Computed values

crystal	symmetry	case	theory	remark	result
BaSrO2	P4/mmm	-	DFT-r2SCAN	-	highest zone-centre vibration of the computed cell 285.7 cm⁻¹
Ti2Ge	No. 129	-	LDA (VWN)	-	density of states within about 0.2 eV of the Fermi level 0.917 states/eV per atom
ordered SnSe1.25S0.75	No. 8	-	DFT-PBEsol	doubtful: the gap is so narrow that the bands may be inverted	hole mass (harmonic mean over directions) 0.611 m_e
ScAsSe3	No. 11	-	N12	doubtful: it includes the strain energy of another functional's geometry	energy of formation -0.8 eV/atom
RuRhP	No. 216	-	PET-OMAD-S (machine-learned potential)	-	energy of formation -0.6 eV/atom
LaHf2Zn	No. 123	-	DFT-r2SCAN	-	resistivity times mean free path, ρλ (along c) 22.13 10⁻¹⁶ Ω m²
TeS2	No. 166	-	r2SCAN+D3(BJ)	-	computed smallest direct gap 0.617 eV
GaAl2N3	No. 71	(010) plane strained biaxially by +1.5%	DFT-r2SCAN	-	volume 9 Å³/atom